Calculated properties

r²SCAN predicts that orthorhombic InIr₂Y₂ (Immm, No. 71) has a zz component of the Ir electric-field-gradient tensor in its principal axis system of -23.1 ×10²¹ V/m², an iridium electric field gradient (EFG) asymmetry parameter of 0.83, a magnitude of the Ir quadrupole coupling constant of 456 MHz and a highest-frequency Ir NQR line of 253 MHz.

r²SCAN gives LaAgAu2Al2 (P-3m1) a zz component of the Ag electric-field-gradient tensor in its principal axis system of 1.41 ×10²¹ V/m².

r²SCAN gives monoclinic AuNiHf₄P₂ (Pm, No. 6) a zz component of the Au electric-field-gradient tensor in its principal axis system of 28.1 ×10²¹ V/m² and a gold electric field gradient (EFG) asymmetry parameter of 0.96.

r²SCAN predicts that tetragonal Al₅PtCo₄ (P4/mmm, No. 123) has a zz component of the Pt electric-field-gradient tensor in its principal axis system of -2.10 ×10²¹ V/m² and a platinum electric field gradient (EFG) asymmetry parameter of 0.36.

r²SCAN predicts that monoclinic AuPtLa (C2/m, No. 12) has a zz component of the Au electric-field-gradient tensor in its principal axis system of 10.4 ×10²¹ V/m², a gold electric field gradient (EFG) asymmetry parameter of 0.46, a magnitude of the Au quadrupole coupling constant of 138 MHz and a highest-frequency Au NQR line of 71.5 MHz.

r²SCAN predicts that triclinic PtPd₅Zr₆ (P-1, No. 2) has a zz component of the Pt electric-field-gradient tensor in its principal axis system of -17.7 ×10²¹ V/m² and a platinum electric field gradient (EFG) asymmetry parameter of 0.96.

r²SCAN gives monoclinic AlZnAuCu₂ (P2₁/m, No. 11) a zz component of the Au electric-field-gradient tensor in its principal axis system of 19.2 ×10²¹ V/m², a gold electric field gradient (EFG) asymmetry parameter of 0.56, a magnitude of the Au quadrupole coupling constant of 255 MHz and a highest-frequency Au NQR line of 134 MHz.

r2SCAN+rVV10 gives rhombohedral Sn₂AuTe (R-3m, No. 166) a zz component of the Au electric-field-gradient tensor in its principal axis system of 1.99 ×10²¹ V/m², a gold electric field gradient (EFG) asymmetry parameter of 0.00, a magnitude of the Au quadrupole coupling constant of 26.3 MHz and a highest-frequency Au NQR line of 13.1 MHz.

r²SCAN gives tetragonal AgBa₄ (P4/nbm, No. 125) a zz component of the Ba electric-field-gradient tensor in its principal axis system of 3.28 ×10²¹ V/m², a barium electric field gradient (EFG) asymmetry parameter of 0.89, a magnitude of the Ba quadrupole coupling constant of 18.7 MHz, a highest-frequency Ba NQR line of 10.5 MHz, a zz component of the Ag electric-field-gradient tensor in its principal axis system of -2.22 ×10²¹ V/m² and a silver electric field gradient (EFG) asymmetry parameter of 0.01.

r²SCAN predicts that tetragonal GaZn₂AuBa (I4mm, No. 107) has a zz component of the Au electric-field-gradient tensor in its principal axis system of -11.6 ×10²¹ V/m² and a gold electric field gradient (EFG) asymmetry parameter of 0.00.

r²SCAN gives orthorhombic Cu₄IrLa (Cmmm, No. 65) a zz component of the Ir electric-field-gradient tensor in its principal axis system of -29.0 ×10²¹ V/m² and an iridium electric field gradient (EFG) asymmetry parameter of 0.85.

r²SCAN gives Sc2Mg2Cu2AuZn (P-4m2) a zz component of the Au electric-field-gradient tensor in its principal axis system of 0.75 ×10²¹ V/m², a gold electric field gradient (EFG) asymmetry parameter of 0.00, a magnitude of the Au quadrupole coupling constant of 9.87 MHz and a highest-frequency Au NQR line of 4.94 MHz.

r2SCAN+rVV10 gives AuSbO4 (Cmmm) a zz component of the Au electric-field-gradient tensor in its principal axis system of -27.4 ×10²¹ V/m², a gold electric field gradient (EFG) asymmetry parameter of 0.61, a magnitude of the Au quadrupole coupling constant of 363 MHz and a highest-frequency Au NQR line of 192 MHz.

r²SCAN gives cubic Ir₄Ca₃Ge₁₃ (Pm-3n, No. 223) a zz component of the Ir electric-field-gradient tensor in its principal axis system of 8.86 ×10²¹ V/m² and an iridium electric field gradient (EFG) asymmetry parameter of 0.00.

r²SCAN gives tetragonal Al₄PtPd₃Ca₂ (P-4m2, No. 115) a zz component of the Pt electric-field-gradient tensor in its principal axis system of 14.3 ×10²¹ V/m² and a platinum electric field gradient (EFG) asymmetry parameter of 0.00.

r²SCAN predicts that tetragonal CdIrCa₂N (P4/mmm, No. 123) has a zz component of the Ir electric-field-gradient tensor in its principal axis system of -40.9 ×10²¹ V/m² and an iridium electric field gradient (EFG) asymmetry parameter of 0.00.